Simulation summary

DFT (r2SCAN) run on c-silicon, Tc interstitial (Tc_i), ground-state configuration in each charge state finished: lowest principal elastic dipole moment at charge 0 (positive sign: defect expands the lattice) = -0.2 eV, intermediate eigenvalue of the elastic dipole tensor in charge state 0 (positive for lattice expansion) = 0.8 eV, maximum eigenvalue of the elastic dipole tensor Pij for q = 0 (positive = expansive) = 0.8 eV
HSE06-D3(BJ)//r2SCAN+rVV10 run on α-quartz SiO2(0001) with 9.7 F per nm², etch step (*O)2SiF2 + HF(g) + NH3(g) → (*O)SiF3 + *OH + NH3(g) (HF breaking the Si-O back bond, with NH3 as the proton's relay), 1.44 nm² cell (remark: one edge is a state of the slab's back; the saddle covers only a later part of the step) finished: computed thin-slab energy gap at the reaction saddle point, taking surface states into account = 7.35 eV
LDA on r2SCAN+rVV10 geometries run on 180° domain boundary on (11-20) in wurtzite ZnO, armchair 180° wall, a-lattice strained biaxially by +2%, ⊥ Ps (remark: not checked against measurements) finished: domain wall energy density = 186.9 mJ/m², domain-wall migration barrier per unit area = 108.4 mJ/m²
ωB97M-V/SMD//B3LYP-D4 run on W-O cleavage by aqueous HO2⁻ (O-O bond preserved) in a WO2(OH)-OWO2OH cluster representing WO3, with 3 extra explicit water molecules and 1 M etchant, route where the new group first attaches to the metal (remark: this method missed its lab check; includes the metal's uptake of water; the metal may hold too few waters; forms with a further bridge, which can be much lower, were left out) finished: E_elec(RC) rel. to isolated reactants = -166.8 kJ mol⁻¹, ΔEel(INT1, bond intact, new non-aqua ligand on the metal) vs. separated reactants = -169.0 kJ mol⁻¹, electronic energy of the hydrogen-transfer transition state (TS2) referenced to the infinitely separated reactants = -159.3 kJ mol⁻¹, ΔEel of INT2 vs. separated reactants (scissile bond intact, new non-aqua ligand on the metal) = -161.5 kJ mol⁻¹, TS3 electronic energy (W-O bond breaks, vs. free reactants) = -143.0 kJ mol⁻¹, ΔE_elec of the product complex vs. separated reactants = -141.9 kJ mol⁻¹
RPBE//rev-vdW-DF2 run on elementary step CCHOH* + O* → CCHO* + OH* on Ru(0001) (remark: not checked against measurements) finished: reaction energy for separately adsorbed reactants and products = 0.71 eV
PBE0-D3(BJ)/SMD//B3LYP-D4 with 12 explicit outer waters run on the aqueous equilibrium [Cu(H2O)4]⁺ + C2H3N ⇌ [Cu(C2H3N)(H2O)3]⁺ + H2O, ligand, in any protonation state: acetonitrile (remark: the same calculation in ωB97M-V/SMD missed its lab check; the method's mean absolute error on like measurements is 2.2 log units) finished: log K for binding at 25 °C = 6.1
PBEsol on HSE06 geometries run on monoclinic ZrO2 [P21/c], interstitial H next to interstitial O, charge 0, spin 1/2, about C1 symmetry, nucleus: Zr with 8 O at 2.06 to 2.31 Å, 2.2 Å from the atom with the most spin (remark: this charge is never the stable one; the isotropic part lacks core polarization) finished: Zr-91 spin-dipolar hyperfine constant A_dip (A∥ = A_iso + 2A_dip) = 0.61 MHz
rev-vdW-DF2 run on gaseous Ti(C6H6NO)2(OiPr)2 (C6H6NO has SMILES [O-]Cc1ccccn1), from the crystal with space group P21/c, 4 formula units per primitive cell finished: net dipole moment = 7.20 D, average Ti-O bond distance = 1.887 Å, average Ti-N bond distance = 2.274 Å
r2SCAN+rVV10 run on a shorted capacitor of wurtzite Al0.67Sc0.33N (0001) between Cu(111) electrodes, 8 cation planes thick, ordered alloy with zigzag chains of the rarer cation, fcc Cu strained to fit the film, abrupt single-domain model, planes counted from the interface that the polarization points away from (remark: not checked against measurements) finished: DOS(EF) of cation plane 7 = 0.0090 per eV per cation, DOS(EF) of cation plane 8 = 0.042 per eV per cation
DFT (r2SCAN) run on Al_Ni substitution at the CSL Σ5 (310)[001] symmetric tilt boundary in CaF2-structured NiSi2, lowest-energy site, one solute atom per 0.92 nm² finished: minimum Al-Ni distance from the solute = 2.33 Å, minimum Al-Si distance from the solute = 2.42 Å, Bader charge of the Al solute = 2.08 e, Voronoi volume of the Al solute = 15.2 Å^3
DFT (r2SCAN) run on amorphous In-Ga-Zn oxide (In:Ga:Zn = 3:1:2), O atom (bonded to 2 In and 1 Ga; 2.76 Å from the defect) at interstitial H (charge -1; as H on metal; nearest metals Zn at 1.7 Å, Zn at 1.7 Å, In at 3.0 Å, In at 3.2 Å and Ga at 3.3 Å) (remark: such values missed their lab check; a learned potential made the glass; the structure isn't a minimum in HSE06; usually not the lowest form at this charge; includes a lasting rearrangement of the glass) finished: electric quadrupole coupling constant C_Q of the O-17 nucleus = 6.56 MHz, quadrupole asymmetry parameter η = 0.42
rev-vdW-DF2 run on dissociation of adsorbed cyclo[CH2CH2CH2CHCH] into cyclo[CH2CH2CHCHCH]* and H* on Al/Ir-terminated IrAl(110) (remark: not checked against measurements) finished: reaction energy for separately adsorbed reactants and products = -0.09 eV